CdPbSTe (R3m) | DFT-PBE | density 5.485 g/cm3 | average nearest-neighbor distance 2.722 Å | length of lattice vector a 4.788 Å | mean Pb-site bond distance (CN = 4) 2.924 Å